Simulation summary

clean W(100), one impact of a neutral 15 eV He atom, projectile launched perpendicular to the surface, aimed to miss one top-layer tungsten atom by 1.45 Å and another by 1.70 Å, 0 K target, depths taken from the highest host atom, negative above it | r²SCAN molecular dynamics (remark: one trajectory, not a mean) | distance from the projectile to the nearest atom at 17 fs 1.20 angstrom | distance from the projectile to the nearest atom at 18.9 fs 1.33 angstrom | distance from the projectile to the nearest atom at 27.5 fs 1.74 angstrom | distance from the projectile to the nearest atom at 33.5 fs 1.97 angstrom | distance from the projectile to the nearest atom at 41.7 fs 2.53 angstrom | distance from the projectile to the nearest atom at 47 fs 3.52 angstrom
fluorinated monoclinic HfO2(-111), with 18.3 F per nm², one impact of a neutral 15 eV Ar atom, incident along the normal, on a line that passes 1.14 Å from F 1.0 Å above the top and 1.30 Å from Hf 0.5 Å below the top, slab at 0 K, depths below the host's highest atom, negative above it | r²SCAN molecular dynamics (remark: one trajectory, not a mean) | distance from the projectile to the nearest atom at 82.1 fs 2.49 angstrom | distance from the projectile to the nearest atom at 127.1 fs 2.79 angstrom | distance from the projectile to the nearest atom at 145.1 fs 2.94 angstrom | distance from the projectile to the nearest atom at 163.1 fs 3.04 angstrom | distance from the projectile to the nearest atom at 199.1 fs 3.60 angstrom
(0001)-oriented graphite, one impact of a neutral 36 eV Ar atom, incident perpendicular to a 0 K slab, targeted 0.1 Å from the middle of the widest opening between the top atoms, undeflected path passing 1.32 Å from one top C atom and 1.36 Å from another, depths positive below and negative above the uppermost host atom | r²SCAN molecular dynamics (remark: one trajectory, not a mean) | distance from the projectile to the nearest atom at 1 fs 3.43 angstrom | distance from the projectile to the nearest atom at 5.9 fs 2.85 angstrom | distance from the projectile to the nearest atom at 10.9 fs 2.30 angstrom | distance from the projectile to the nearest atom at 16.6 fs 1.89 angstrom | distance from the projectile to the nearest atom at 19.4 fs 1.82 angstrom | distance from the projectile to the nearest atom at 37.2 fs 2.44 angstrom
bare Pt(111), one impact of a neutral 6.8 eV Xe atom, incident at 45° from the normal, on a line that passes 1.69 Å from Pt at the top and 0.41 Å from Pt at the top, slab at 0 K, depths below the host's highest atom, negative above it | r²SCAN molecular dynamics (remark: one trajectory, not a mean) | distance from the projectile to the nearest atom at 109.1 fs 2.22 angstrom | distance from the projectile to the nearest atom at 135.6 fs 2.64 angstrom | distance from the projectile to the nearest atom at 187.1 fs 2.66 angstrom | distance from the projectile to the nearest atom at 236.4 fs 3.40 angstrom | distance from the projectile to the nearest atom at 285.7 fs 3.92 angstrom | distance from the projectile to the nearest atom at 335.2 fs 4.47 angstrom